DFT results

- RuTi (Pm-3m), Rh impurity, chemical-potential range limited by precipitation of the pure elements or by vacancies forming spontaneously, without other compounds as competing phases: optB86b-vdW on r2SCAN geometries (remark: the same calculation in r2SCAN missed its lab check; this route is in doubt) equilibrium activation energy for diffusion by the Ru vacancy mechanism, relative to its most stable site (Ru-rich limit) 6.65 eV, activation energy for Ti-vacancy-mediated diffusion at equilibrium under Ru-rich conditions, referenced to the most stable site 5.43 eV, activation energy for Ru-vacancy-mediated diffusion at equilibrium under Ti-rich conditions, referenced to the most stable site 5.12 eV, equilibrium activation energy for diffusion by the Ti vacancy mechanism, relative to its most stable site (Ti-rich limit) 10.02 eV
- Ru2Al3 (I4/mmm), dissolved Au, rich limits set by the pure elements or spontaneous vacancies, ignoring other compounds: RPBE on r2SCAN geometries (remark: the same calculation in r2SCAN missed its lab check; this route is in doubt) equilibrium activation energy for diffusion by the Ru vacancy mechanism, relative to its most stable site (Ru-rich limit) 5.23 eV, activation energy for Al-vacancy-mediated diffusion at equilibrium under Ru-rich conditions, referenced to the most stable site 2.76 eV, activation energy for Ru-vacancy-mediated diffusion at equilibrium under Al-rich conditions, referenced to the most stable site 3.55 eV, equilibrium activation energy for diffusion by the Al vacancy mechanism, relative to its most stable site (Al-rich limit) 6.68 eV
- RuAl (Pm-3m), Hf impurity, chemical-potential range limited by precipitation of the pure elements or by vacancies forming spontaneously, without other compounds as competing phases: RPBE on r2SCAN geometries (remark: the same calculation in r2SCAN missed its lab check; this route is in doubt) equilibrium activation energy for diffusion by the Ru vacancy mechanism, relative to its most stable site (Ru-rich limit) 5.48 eV, activation energy for Al-vacancy-mediated diffusion at equilibrium under Ru-rich conditions, referenced to the most stable site 5.36 eV, activation energy for Ru-vacancy-mediated diffusion at equilibrium under Al-rich conditions, referenced to the most stable site 2.37 eV, equilibrium activation energy for diffusion by the Al vacancy mechanism, relative to its most stable site (Al-rich limit) 7.32 eV
- RuSi (Pm-3m), Y impurity, chemical-potential range limited by precipitation of the pure elements or by vacancies forming spontaneously, without other compounds as competing phases: r²SCAN (remark: this method missed its lab check; may not be converged with the cell's size; this route is in doubt) equilibrium activation energy for diffusion by the Ru vacancy mechanism, relative to its most stable site (Ru-rich limit) 5.94 eV, activation energy for Ru-vacancy-mediated diffusion at equilibrium under Si-rich conditions, referenced to the most stable site 5.13 eV